| crystal | symmetry | theory | remark | mixing energy relative to In5SnSb3Te and In5SnAs3Te in the P1 structure [meV atom⁻¹] |
|---|---|---|---|---|
| In5SnSbAs2Te | P1 | DFT-HSE06 | doubtful: it includes the strain energy of another functional's geometry | 3.485 |